- a-Ga-Zn-O (cation ratio Ga:Zn = 5:1), Zn atom (bonded to 6 O at 1.95 to 2.39 Å), quenched structure 5, no defects: r2SCAN with semicore states (remark: such values missed their lab check; a learned potential made the glass) quadrupole coupling C_Q of ⁶⁷Zn 13.2 MHz
- Ru(EtCp)2 adsorbed on Al-terminated RuAl(100) precovered with 1.9 (EtCp) per nm², cell cross-section 1.61 nm^2: r2SCAN+rVV10//rev-vdW-DF2 (remark: the same calculation in rev-vdW-DF2 missed its lab check on clean surfaces; the layer has a lower arrangement that the search missed) adsorption energy (negative if bound) -0.94 eV, change in adsorption energy from the clean surface (positive if weaker) -0.15 eV
- gaseous CrO2(OH)(OtBu), name: (tert-butoxo)(hydroxo)dioxochromium: ωB97M-V without VV10//ωB97X-D3(BJ) (remark: not checked against measurements) mean static electronic polarizability 14.7 Å³
- alpha-alumina, carbon–zinc complex (C<sub>Al</sub>–Zn<sub>Al</sub>), charge +1, spin 1/2, about C1 symmetry, nucleus: O with 2 Al at 1.83 to 1.91 Å and 1 Zn at 1.94 Å, with the most spin: r2SCAN on HSE06 geometries quadrupole coupling eQVzz/h of ¹⁷O -11.2 MHz, net spin on the atom (in its Voronoi cell) 0.676 electrons
- amorphous HfO<sub>2</sub> with an areal OH density of 6.7 groups/nm², reaction O-H* + Zr(NMe2)4 → O-Zr(NMe2)3* + HNMe2 (first ligand exchange), periodic surface cell, 1.19 nm²: r2SCAN+rVV10 (remark: one patch of a glass that a learned potential made) zero-point correction to the adsorption energy before reaction 0.03 eV, zero-point correction to the reaction energy (from the separated reactants to the separated products) 0.04 eV
- originally adsorbate-free (001) facet of anatase TiO<sub>2</sub> after an uptake of 0.8 HBr per nm², 1.28 nm^2 surface supercell: r2SCAN+rVV10 (remark: a rebuilt layer, which a real surface needn't reach; the starting surface has a lower form) mean Bader charge before the modification (surface O bonded to 1 H of the added atoms) -1.10 e, mean Bader charge after the modification (surface O bonded to 1 H of the added atoms) -1.13 e, mean length of the intact back bonds to Ti before the modification (surface O bonded to 1 H of the added atoms) 2.195 Å, mean length of the intact back bonds to Ti after the modification (surface O bonded to 1 H of the added atoms) 1.796 Å
- hexagonal lanthanum oxide (space group P-3m1, no. 164), germanium–vacancy complex (Ge<sub>La</sub>–V<sub>La</sub>), in the q = -2 charge state: r²SCAN (remark: such values missed their lab check) initial-state O 1s binding-energy shift from the perfect crystal (mean over 2 atoms 4.3 Å from the defect's centre) -0.54 eV, initial-state O 1s binding-energy shift from the perfect crystal (one atom 4.6 Å from the defect's centre) -0.50 eV, initial-state O 1s binding-energy shift from the perfect crystal (one atom 4.9 Å from the defect's centre) -0.14 eV, initial-state O 1s binding-energy shift from the perfect crystal (one atom 5.2 Å from the defect's centre) -0.47 eV
- a-In-Ga-O (cation ratio In:Ga = 1:1), O atom (neighbours Ga at 1.93 Å (which has 6 O), In at 2.09 Å (5 O), In at 2.12 Å (6 O)), no defects, quench #5, broadening = 1 eV, energy calibrated to expt. ZnO peak: LAK with a full core hole on r2SCAN geometries (remark: such values missed their lab check; a learned potential made the glass) onset of the O K-edge absorption (where the cross-section reaches 0.25 Mb) 531.35 eV, centroid of the O K-edge absorption (over 528 to 548 eV) 538.36 eV, peak energy of the O K-edge absorption (1st of 2 peaks) 533.9 eV, peak energy of the O K-edge absorption (2nd of 2 peaks) 541.1 eV
- a-In-Zn-O (cation ratio In:Zn = 1:2), Zn atom (bonded to 4 O; 3.76 Å from the defect) at an O vacancy (charge +2; the missing O was bonded to 2 In and 2 Zn; nearest metals Zn at 2.2 Å, In at 2.5 Å, Zn at 2.6 Å, In at 2.6 Å and Zn at 3.3 Å): LAK on r2SCAN geometries (remark: such values missed their lab check; a learned potential made the glass) quadrupole coupling C_Q of ⁶⁷Zn 17.1 MHz
- diamond-cubic Ge (space group Fd-3m), Mo on Ge's site, at the measured lattice, charge 0, spin 1, about Td symmetry, nucleus: Ge with 4 Ge at 2.45 Å, 4.03 Å from the atom with the most spin, mean of 12 alike: HSE06 (remark: the isotropic part lacks core polarization) isotropic ⁷³Ge hyperfine coupling a -5.71 MHz, axial ⁷³Ge hyperfine coupling b (A∥ = a + 2b) -0.28 MHz
- heavily lead-doped β-Ga<sub>2</sub>O<sub>3</sub> (C2/m) with dopants occupying 8.33% of the gallium sites (3.2×10²¹ atoms/cm³), ordered neutral dopants, site CN = 6 (O neighbors), undoped-host lattice (r2SCAN), site sym. m, w/o SOC: HSE06 on r2SCAN geometries (remark: not checked against measurements; one dopant per cell can't show mixed charge states) number of free carriers per dopant in the host's bands 0.00
- the reaction SiHCl3* → SiCl3* + H* on Cu(111): optB88-vdW//rev-vdW-DF2 (remark: the same calculation in rev-vdW-DF2 missed its lab check) activation barrier from the adsorbed reactant 0.37 eV, energy of the transition state relative to the gas-phase reactant -0.12 eV
- MoO<sub>2</sub>Br<sub>2</sub> on Al/Mo(321) at an Al precoverage of 5.4 atoms/nm², cell cross-section 1.11 nm^2: RPBE//rev-vdW-DF2 (remark: the same calculation in rev-vdW-DF2 missed its lab check on clean surfaces; it may split as it lands) adsorption energy (negative if bound) -3.28 eV
- subsurface interstitial N under the Al-terminated NiAl(100) surface, the most weakly bound atom of an adsorbed layer of 10.6 N atoms/nm² (7 per cell), with the others left on the surface, most stable site up to 2.15 Å deep: rev-vdW-DF2 (remark: metastable, as a structure with another adatom moved lies lower) height of N above the clean surface's top atoms -1.22 Å, distance from N to the nearest Al 1.83 Å, distance from N to the nearest Ni 2.03 Å, distance from N to the nearest other N of the layer 2.82 Å, Bader charge of N -1.65 e
- amorphous oxide with a metal composition of In:Ga:Zn = 3:1:1, O atom (bonded to 2 In and 2 Zn; 2.65 Å from the defect) at an O vacancy holding two H (charge +2; as one H on metal and a hydroxyl; the missing O was bonded to 3 In and 1 Zn; nearest metals In at 2.1 Å, In at 2.2 Å, Zn at 2.7 Å, In at 2.7 Å and Zn at 2.9 Å): LAK on r2SCAN geometries (remark: such values missed their lab check; a learned potential made the glass) quadrupole coupling C_Q of ¹⁷O -2.16 MHz
- a-SiO<sub>2</sub> with 4.1 surface OH sites per nm², band of the antisymmetric Si-O stretch of OH bonded to Si (mixed with the bend of OH bonded to Si; Si-O stretch of OH bonded to Si; one mode per cell), supercell cross-section 1.5 nm²: HSE06-D3(BJ) (remark: one small patch, and a learned potential made the glass) mean length of the stretching bonds 1.602 Å